Computed values

formula & method & interface separation energy [J m⁻²] & minimum distance across the interface d$_{min}$ [Å] & potential step due to the interface dipole [eV] \\
\hline
Cmcm Sr2Ta2O7(010) on I-42d AgGaS2(101) & r2SCAN+rVV10 & 0.485 & 2.27 & -0.147 \\
CaO(100) grown on AgInO$_2$(01-12) & r2SCAN+rVV10 & 1.43 & 2.25 & -1.83 \\